Calculated properties

Calculations on BaNaB$_5$O$_9$ (P2$_1$/c, #14) with DFT (r2SCAN) yield a mean atomic volume of 11.7 Å^3/atom.

Calculations on Rh$_7$Ru$_5$ (R$\bar{3}$m, #166) with DFT (r2SCAN) yield a mean atomic volume of 13.6 Å^3/atom.

With r²SCAN+rVV10, we obtain for the (01$\bar{1}$5) surface plane of La$_2$BaO$_4$ (R$\bar{3}$m, #166) an ionization energy of 4.43 eV.

With DFT (r2SCAN), we obtain for the (131) surface plane of MoNaO$_3$ (Cmcm, #63) a γ$_{surf}$ of 0.73 J m-2.

With DFT (r2SCAN), we obtain for the (110) surface plane of IrReHf$_2$ (Fm$\bar{3}$m, #225) a γ$_{surf}$ of 2.71 J m-2.

Calculations on RbZr5ON5 (P21/m) with DFT (r2SCAN) yield a shear modulus of 113 GPa and a Young's modulus of 282 GPa.

Calculations on a neutral Te vacancy in Ba4InAs3Te (Pbam) with r²SCAN+rVV10 yield a change in net spin moment caused by a single vacancy of 0.92 μB.

Calculations on scheelite zirconium germanate with r²SCAN, without spin-orbit coupling, over all directions yield a m$_e$* of 1.22 mₑ.